Simulation summary

With r²SCAN+rVV10, we obtain for the reaction C2H2(g) → C2H2* (addition to dangling bonds; one C atom bonds to the bare site) at a bare C atom on otherwise H-terminated 4H-SiC(000-1) (a neighbouring C bears H, 0.98 nm² cell) a C-C bond length of the newly formed bond in the product of 1.51 Å.